Simulation summary

compound	symmetry	functional	remark	ΔE_mix vs. Pmc21 BeZnTe2 and Pmc21 BeZnSe2 [meV per atom]
Be2Zn2Te3Se	Pm, No. 6	DFT-HSE06	doubtful: it includes the strain energy of another functional's geometry	30.65